r2SCAN meta-GGA run on La2IO6Cl (P21212) finished: volume = 16.5 Å³ per atom
r2SCAN meta-GGA run on NdRh2BeB (F222, No. 22) finished: volume = 15.6 Å³ per atom